In-Ga-O in the amorphous phase (In:Ga at. ratio 1:5), O atom (bonded to 3 Ga; to 4 Ga without the defect; 3.12 Å from the defect) at an O vacancy (charge +2; the missing O was bonded to 1 In and 3 Ga; nearest metals In at 2.0 Å, Ga at 2.2 Å, Ga at 2.4 Å, Ga at 2.8 Å and Ga at 3.3 Å) by LAK on r2SCAN geometries (remark: such values missed their lab check; a learned potential made the glass; includes a lasting rearrangement of the glass; the sign means little, as η is near 1) → ¹⁷O QCC (C_Q) -4.08 MHz
glassy InGaZnO₄, In atom (bonded to 6 O; 3.52 Å from the defect) at interstitial H (charge -1; as H on metal; nearest metals Zn at 1.7 Å, Zn at 1.7 Å, Ga at 2.2 Å, In at 2.8 Å and In at 3.0 Å) by r2SCAN (remark: such values missed their lab check, which had only other elements; a learned potential made the glass; usually not the lowest form at this charge; the sign means little, as η is near 1) → ¹¹⁵In quadrupole coupling C_Q (eQV_zz/h) -107 MHz, quadrupolar asymmetry 0.99
PF₃(ads) on NiAl(110), mixed Al–Ni termination, 0.94 nm² cell by rev-vdW-DF2 → Φ at 4.3 adsorbates per nm² 5.24 eV, mean net charge per adsorbate from Bader analysis, coverage 4.3 per nm² -0.08 e, Φ at 5.3 adsorbates per nm² 5.24 eV, mean net charge per adsorbate from Bader analysis, coverage 5.3 per nm² -0.12 e
F_O in amorphous In-Ga-Zn-O (In:Ga:Zn = 5:1:6), at an O site originally bonded to In at 2.14 Å, In at 2.20 Å, In at 2.21 Å by DD-PBE0 (remark: a learned potential made the glass; not checked against measurements; one site in one model; includes a lasting rearrangement of the glass) → (-/+) transition level below the conduction band -0.50 eV
β-Si3N4(10-10) with 4.5 NH2 and 4.5 NH per nm², etch step (*N)3Si(NH2) + HF(g) + HF(g) → (*N)2SiF(NH2) + *NH + HF(g) (HF breaking the Si-N back bond, with a second HF as the proton's relay), 1.32 nm² cell by r2SCAN+rVV10 (remark: a lower adsorbed state, with the proton already passed, may exist; a proton is already shared or passed in the adsorbed state) → zero-point contribution to the pre-reaction co-adsorption energy of the two molecules 0.18 eV
dissociation of adsorbed N₂H₄ into adsorbed NH₂NH and H on Cl-precovered Rh(111) (6.0 Cl atoms per nm²), 1.01 nm² cell by RPBE//rev-vdW-DF2 (remark: any barrier to entering the layer is left out) → Ea,app (from the gas-phase reactant) 0.53 eV
SiH₃ adsorbed on Ir(111)-(2×2)-O with 0.25 ML O in fcc hollows, coverage 0.98 per nm², intact by r2SCAN+rVV10 (remark: at best metastable, as a reacted form is lower in r2SCAN+rVV10) → slab deformation energy 0.06 eV, adsorbate strain energy (distortion/interaction analysis) 0.02 eV, ΔE_int of the deformed adsorbate and slab -2.95 eV, nonlocal correlation contribution to the adsorption energy (dispersion) -0.27 eV, adsorption-induced change in zero-point energy 0.10 eV, highest adsorbate harmonic frequency 2182 cm-1
the gas-phase dissociative electron attachment e⁻ + HfOI → HfO⁻ + I by B2GP-PLYP-D3(BJ)//ωB97X-D3(BJ) (remark: not checked against measurements; includes a large, rough spin-orbit shift) → thermodynamic threshold energy at 0 K 2.45 eV
initially bare Si0.5Ge0.5(100), with buckled dimers (p(2×2)), after adsorbing 0.8 HF per nm², 1.23 nm² cell by r2SCAN+rVV10 (remark: from a provisional projection; one random arrangement of the alloy) → arithmetic mean of the H-Ge ICOHP over added H atoms bonded to 1 Ge -6.06 eV, mean ICOBI per H–Ge bond, added H with 1 Ge neighbors 0.93
substitutional fluorine impurity (F_O) in an amorphous oxide of In and Zn in the atomic ratio 1:1, at an O site originally bonded to Zn at 1.92 Å, Zn at 1.96 Å, Zn at 2.04 Å, In at 2.21 Å, Fermi level at the conduction band minimum, against ½F2 and ½O2 by HSE06 (remark: a learned potential made the glass; not checked against measurements; one site in one model; includes a lasting rearrangement of the glass) → formation energy at charge +1 -1.74 eV
HfZrO4 in Pc, F on O's site next to W on Hf's site, an ordered alloy, in its lowest form at each charge by r2SCAN (remark: the supercell may bias an open shell's anisotropy; not checked against measurements) → dE_f/dε for biaxial strain in the (001) plane, tension positive, q = 0 -32 meV/%, ∂E_form/∂ε for [100] uniaxial loading with free lateral relaxation, tensile strain positive, charge 0 -21 meV/%
GeSi₃ in No. 115, Zr_Si defect, an ordered alloy, on the 2g site with 2 Si + 2 Ge neighbours at a mean 2.38 Å, in the growth that favours it most, with chemical potentials relative to the elements of -1.99 eV for Zr and 0 eV for Si by r2SCAN with HSE06 band edges (remark: not checked against measurements) → formation energy E_f of the defect with charge +1 for a Fermi level at the top of the valence band 3.94 eV, formation energy E_f of the defect with charge 0 for a Fermi level at the top of the valence band 3.88 eV, formation energy E_f of the defect with charge -2 for a Fermi level at the top of the valence band 6.51 eV, formation energy ΔEf with the Fermi level at the center of the bandgap 3.88 eV
interstitial H in amorphous In-Ga oxide (In:Ga = 1:2), 180-atom sample no. 7 by DD-PBE0 (remark: a learned potential made the glass; not checked against measurements) → charge transition level ε(+1/-1) below the CBM using the lowest-energy site of each charge state (-1 state restricted to the hydride) -0.28 eV, trap depth below EC of the (+1/-1) level, with the energetically preferred site taken for each charge -0.10 eV
non-crystalline SiO₂ carrying 4.1 OH per nm² of surface, O atom (in a molecule with no bond to the surface; bonded to H and C; donating an H bond to O) of intact adsorbed hexafluoroacetylacetone (enol), coverage 0.69 per nm² by r2SCAN ΔSCF on r2SCAN+rVV10 geometries (remark: its lab check passed, but had no case like this; one small patch, and a learned potential made the glass; the surface is metastable, as it has a lower form) → O 1s core-level binding energy (CLBE, from the surface's pre-adsorption vacuum level, aligned to one measured peak) 539.98 eV, O 1s CLS relative to the substrate component 1.78 eV, initial-state contribution to the O 1s core-level shift relative to the substrate peak 1.67 eV, ΔBE_final(O 1s) vs. substrate peak 0.11 eV
adsorbed Si₃H₈ on bare Cu(111), coverage 1.14 per nm², intact by rev-vdW-DF2 (remark: the same calculation in r2SCAN+rVV10 missed its lab check; partly dissociated, with a bond stretched by over 18%) → adsorption energy, negative when adsorption is favourable -1.36 eV
reaction Ru(CH2CHCHCH2)(CO)3(g) + 11 O3(g) → Ru(s) + 4 CO2(g) + 3 CO(g) + 11 O2(g) + 3 H2O(g) by CCSD(T) with measured sublimation enthalpies → ΔHr at 298 K -39.69 eV
amorphous Al2O3 between TaN(001) electrodes with 4.8 more O per nm², Al atom (bonded to 4 O at 1.85 to 1.99 Å; 1.6 Å from the defect's centre; 3.1 Å into the amorphous Al2O3 from the electrode's outer plane) at an O vacancy (2.0 Å into the amorphous Al2O3 from the electrode's outer plane) in a stack by PBEsol ΔSCF on r2SCAN geometries (remark: atoms' shifts narrowly missed their lab check; one small model of the interface; the stack has a lower, rebuilt form; a lower structure may be missing; the frozen core made Al's shifts 12% off in test molecules) → Al 2p binding energy shift with respect to the same atom without the defect -1.09 eV, initial-state part of the defect-induced Al 2p BE shift (same atom, with vs. without the defect) 0.20 eV, core-hole screening contribution to the Al 2p shift with respect to the same atom in the absence of the defect -1.29 eV
gas-phase ligand-exchange reaction PtCl₂(CO)₂ + SiH₂I₂ → PtClI(CO)₂ + SiH₂ClI by ωB97X-D3(BJ) → r(Pt–Cl) of the reacting bond in the first reactant 2.28 Å, Mayer bond order of the reacting Pt-Cl bond in the first reactant 0.81, Hirshfeld charge of Pt in the first reactant 0.33 e, Si–I bond length (reacting bond, second reactant) 2.41 Å, Mayer bond order of the second reactant's reacting silicon–iodine bond 1.18, q_Hirshfeld(Si) in reactant 2 0.24 e
Si(001)-(2×1) with all other surface sites capped by H, reaction GeH3* + H* → GeH2* + H2(g) (elimination from an adsorbed fragment; the group's H leaves with the other site's H) at neighbouring atoms of two dimers in one row (Si-GeH3 and Si-H), 2.36 nm² cell by ωB97M-V//r2SCAN+rVV10 with a CCSD(T) cluster correction (remark: not checked against measurements) → reaction energy with products at infinite separation 1.24 eV, reaction energy to the adsorbed products, before desorption 1.16 eV, ΔE_des of the gaseous product 0.08 eV
m-hafnium(IV) oxide, Y_Hf defect, charge 0, spin 1/2, about C1 symmetry, nucleus: O with 3 Hf at 2.04 to 2.16 Å, 2.74 Å from the atom with the most spin by PBEsol on HSE06 geometries (remark: a lower, rearranged state exists) → a_iso(¹⁷O) -6.49 MHz, oxygen-17 anisotropic hyperfine constant b, defined by A∥ = a + 2b -13.9 MHz, e²qQ/h for ¹⁷O -1.36 MHz, spin density integrated over the atom's Voronoi cell 0.089 electrons
gas-phase dissociative electron attachment e⁻ + SnMe2Cl2 → SnMeCl2⁻ + CH3 by r2SCAN-D4//ωB97X-D3(BJ) (remark: not checked against measurements) → thermodynamic threshold energy at 0 K -0.40 eV
dissociation of adsorbed CH₃OH into adsorbed CH₂OH and H on F-precovered Mo(110) (7.1 F atoms per nm²), 1.12 nm² cell by r2SCAN+rVV10//rev-vdW-DF2 (remark: not checked against measurements; the layer rearranges into a higher form than its reference, and a lower one may exist) → surface reaction energy ΔE, each adsorbate in its own cell -0.02 eV
(Al + Ta)-doped rutile TiO₂ (8-f.u. cell, Ti sites substituted with 1 Al and 1 Ta), lowest arrangement found, (101) film clamped to the lattice of RuO2, space group P1, the ideal rutile cell's axes, single domain at 0 K and fixed strain by PBEsol (remark: the same calculation in r2SCAN+rVV10 missed its lab check; for one orientation of the dopants; undoped rutile TiO2 comes out much too soft) → Tr(ε_static)/3 114, out-of-plane static dielectric constant 129, static dielectric tensor component εaa 138, static permittivity in the b direction 104, static εr along c 99.3
reaction 20 Mo(s) + Mo((CH3)3CN)2Cl2(g) → MoCl2(s) + 8 Mo2C(s) + 2 Mo2N(s) + 9 H2(g) by r2SCAN+rVV10//rev-vdW-DF2 (remark: this method missed its lab check, putting depositions too far uphill) → reaction energy (electronic) -2.40 eV, free energy change of the reaction at 200 °C, 1 bar of each gas -8.78 eV, free energy change of the reaction at 300 °C, 1 bar of each gas -9.65 eV, free energy change of the reaction at 400 °C, 1 bar of each gas -10.56 eV